Calculated properties

tetragonal ordered BiOI0.25Cl0.75 (space group P4mm, #99) | r²SCAN+rVV10 | heat of formation -1.40 eV atom⁻¹
tetragonal Rh12CoFe3 (space group P4/mmm, #123) | r2SCAN | plasma frequency 4.40 eV | root-mean-square Fermi velocity 3.60 ×10⁵ m/s | product of electrical resistivity ρ and carrier mean free path λ 10.1 ×10⁻¹⁶ Ω m² | ω_p,min 3.71 eV | maximum Drude plasma frequency 4.71 eV | ρ_0λ along the best axis 8.99 ×10⁻¹⁶ Ω m²